Simulation summary

Calculations on Ag2MnCoO3 in P212121 with DFT (r2SCAN) yield a net spin moment of 0.29 μB per atom.